| Crystal | Theory | Remark | Result |
|---|---|---|---|
| Fm-3m SrO(100) on Fd-3m Si(100) | r2SCAN+rVV10 | - | work of separation W_sep 0.874 J m-2; shortest film–substrate distance 1.67 angstrom; interfacial dipole -3.04 eV |
| Ba3TiS5(001) [I4/mcm]/SrTiO3(100) [Pm-3m] stack | r2SCAN+rVV10 | - | work of separation W_sep 1.11 J m-2; shortest film–substrate distance 2.25 angstrom; interfacial dipole -1.41 eV |
| RuO2(110) [P42/mnm]/Zn(0001) [P63/mmc] stack, fit 2 | r2SCAN+rVV10 | - | work of separation W_sep 1.52 J m-2; shortest film–substrate distance 1.97 angstrom; work function difference (RuO2 minus Zn) 1.23 eV |
| Ti2AlN(0001) [P63/mmc]/Li3Sb(110) [Fm-3m] stack, fit 4 | r2SCAN+rVV10 | this method failed a lab check: work of separation | work of separation W_sep 2.17 J m-2 |